Computed values

formula & system & theory & remark & result \\
\hline
Ru(0001) with 1 ML of H in fcc sites & surface Ru atom (bonded to H and 12 Ru; 2.1 Å below the adsorbate-free surface's top heavy atom; one of 3 alike) beside adsorbed atomic Cl, surface coverage 0.99 nm⁻² & PBEsol ΔSCF on r2SCAN+rVV10 geometries & - & Ru 3d5/2 core-level binding energy (CLBE, Fermi-level reference, aligned to one measured peak) 280.07 eV; Ru 3d5/2 binding energy shift relative to the substrate peak 0.07 eV \\
bare RuAl(110) & surface Ru atom (bonded to 6 Al and 4 Ru, and to Mo of the adsorbate; 0.2 Å below the adsorbate-free surface's top heavy atom) beside reacted MoF6 (split into F5Mo (on Al and Ru) and F (on Al and Ru)), coverage 1.00 per nm² & RPBE ΔSCF on r2SCAN+rVV10 geometries & its lab check passed, but had no case like this; its calibration, in a metal, may not carry over; other products may be lower & Ru 3d5/2 core-level binding energy (CLBE, Fermi-level reference, aligned to one measured peak) 279.49 eV \\